DFT results

compound	symmetry	case	lab value	theory	remark	surface energy [J/m2]
FeCoPt (100)	Imm2, No. 44	t$_{film}$ = 5.3 Å	-	MACE-MPA-0 (machine-learned potential)	-	2.04
InGa2As2Sb	P3m1	(11-20) surface, 6.4 Å film	-	r2SCAN+D3(BJ)	doubtful: it includes the strain energy of another functional's geometry	0.62
WSiC$_2$ (11$\bar{2}$0)	R3m, No. 160	t$_{film}$ = 4.7 Å	-	DFT (PBEsol)	doubtful: it includes the strain energy of another functional's geometry	2.25
Ir5CoAl6	Cmmm	(010) surface, 19.1 Å film	-	r2SCAN meta-GGA	doubtful: it includes the strain energy of another functional's geometry	2.08
monoclinic ZrO2	P21/c	(010) surface, 10.5 Å film	ZrO2 (monoclinic, P21/c): mean surface energy 3.4 J/m² (surface enthalpy, anhydrous surface, averaged over facets, calorimetry on nanoparticles)	MACE-MPA-0 (machine-learned potential)	-	2.12
Mg$_3$Au (0001)	P6$_3$/mmc, No. 194	t$_{film}$ = 12.8 Å	-	PET-MAD-S 1.6 (machine-learned potential)	-	0.95
zirconium cobalt hydride (100)	Cmcm, No. 63	t$_{film}$ = 3.5 Å	-	MACE-MPA-0 (machine-learned potential)	-	1.49
GeSiO$_4$ (110)	I4$_1$md, No. 109	t$_{film}$ = 4.3 Å	-	DFT-LDA	doubtful: it includes the strain energy of another functional's geometry	1.41
hexagonal cadmium selenide (10$\bar{1}$0)	-	t$_{film}$ = 11.2 Å	-	DFT (PBE)	doubtful: it includes the strain energy of another functional's geometry	0.24
CoIrSi4	P4/mmm	(101) surface, 6.4 Å film	-	DFT (PBE)	-	1.12
delta-hafnium nitride (001)	-	t$_{film}$ = 6.8 Å	-	DFT (PBEsol)	doubtful: it includes the strain energy of another functional's geometry	1.83
antifluorite potassium telluride (111)	-	t$_{film}$ = 4.8 Å	-	PET-OMAD-S+D3(BJ) (machine-learned potential)	-	0.27
PdNiGe$_2$ (100)	Pmn2$_1$, No. 31	t$_{film}$ = 7.0 Å	-	DFT (PBEsol)	-	1.48
alpha-alumina (0001)	R$\bar{3}$c, No. 167	t$_{film}$ = 6.5 Å	Al2O3 (R-3c): mean surface energy 1 J/m² (from equilibrium with liquid nickel, sessile drop)	DFT (PBEsol)	-	1.67
Ti$_3$CN$_2$ (100)	C2/m, No. 12	t$_{film}$ = 4.5 Å	-	PET-OMat-S (machine-learned potential)	-	3.29
B2 CoAl	Pm-3m	(110) surface, 12.1 Å film	-	DFT-LDA	doubtful: it includes the strain energy of another functional's geometry	2.69